Compound, System, Method, A_iso(¹³C) [MHz], Axial component b of the carbon-13 hyperfine tensor (A∥ = a + 2b) [MHz], Spin density integrated over the atom's Voronoi cell [electrons], s-projected spin magnetization within the atom's PAW sphere [electrons], Np↑ − Np↓ in the atom's PAW sphere [electrons]
4H-SiC, "Si-vacancy pair (Si_C–Vac_C), 4H polytype, charge +1, spin 1/2, on the quasi-cubic site of C and the quasi-cubic site of C, about C1 symmetry, nucleus: C with 4 Si at 1.86 to 1.91 Å, 4.96 Å from the atom with the most spin", DFT-HSE06, 27.6, 4.32, 0.042, 0.004, 0.023